Computed values

a shorted capacitor of polar (Pca21) ZrO2 (111) between Ru(0001) electrodes, 6 cation planes thick, hcp Ru strained to fit the film, abrupt single-domain model, polarization counted from cubic fluorite, with 1/2 O removed and 1/2 N added for each outermost cation at its top interface, polarized toward the top interface, planes counted from the interface that the polarization points away from / r2SCAN+rVV10 (remark: not checked against measurements) / average Bader charge of the cations in cation plane 1: 2.57 e / average Bader charge of the cations in cation plane 2: 2.68 e / average Bader charge of the cations in cation plane 3: 2.68 e / average Bader charge of the cations in cation plane 4: 2.68 e / average Bader charge of the cations in cation plane 5: 2.68 e / average Bader charge of the cations in cation plane 6: 2.45 e